Computed values

## cobalt digermanide (space group I4/mmm, no. 139)
RPBE results
enthalpy of formation: 0.21 eV/atom